N on O's site next to Zn on Al's site in α-Al2O3 [R-3c] (charge 0, spin 1, about C1 symmetry, nucleus: Al with 5 O at 1.84 to 1.97 Å and 1 N at 1.90 Å, 1.9 Å from the atom with the most spin) was studied in r²SCAN on HSE06 geometries (remark: the isotropic part lacks core polarization), where its ²⁷Al Fermi contact coupling A_iso equals -23.5 MHz and its ²⁷Al anisotropic hyperfine constant b (A∥ = a + 2b) equals 0.86 MHz.

Within PBEsol on HSE06 geometries, a pair made of B on the Al site and a N interstitial in w-AlN (charge 0, spin 1/2, about Cs symmetry, nucleus: Al with 5 N at 1.86 to 2.28 Å, 2.28 Å from the atom with the most spin, mean of 2 alike) (remark: the isotropic part lacks core polarization) is found to have a ²⁷Al Fermi contact coupling A_iso of 30.6 MHz and a ²⁷Al anisotropic hyperfine constant b (A∥ = a + 2b) of 2.93 MHz.